DFT results

When interstitial B in ZnTe [F-43m] is calculated with r2SCAN+rVV10 (remark: this charge state isn't settled), the distance from the B atom to its nearest neighbour, Zn (charge +1) is 1.94 Å, the distance from the B atom to its nearest neighbour, Zn (charge 0) is 2.07 Å, the distance from the B atom to its nearest neighbour, Zn (charge -1) is 2.01 Å and the distance from the B atom to its nearest neighbour, Zn (charge -3) is 2.01 Å.